DFT results

Formula; System; Method; Remark; Nearest-neighbour distance from the molecule's O to surface Ti [Å]; Nearest-neighbour distance from the molecule's Co to surface Ti [Å]; Maximum Co-Co bond elongation in the molecule upon adsorption [%]; net Bader charge on the adsorbed molecule [e]
pristine (100) surface of TiN; dicobalt hexacarbonyl tert-butylacetylene adsorbed, A = 1.16 nm² per cell; r2SCAN+rVV10; the adsorbed molecule has a nearly broken bond; 2.23; 2.92; 29; -1.64